Simulation summary

Formula & System & Method & Remark & ¹⁷O quadrupole coupling C_Q (eQV_zz/h) [MHz] & η (EFG) \\
\hline
amorphous InGaZnO$_{4}$ & O atom (bonded to 1 In and 2 Ga; 2.57 Å from the defect) at an O vacancy (charge 0; the missing O was bonded to 3 In and 1 Ga; nearest metals In at 1.8 Å, In at 2.0 Å, In at 2.2 Å, Ga at 2.4 Å and Ga at 3.3 Å) & r²SCAN & such values missed their lab check; a learned potential made the glass & 6.49 & 0.53 \\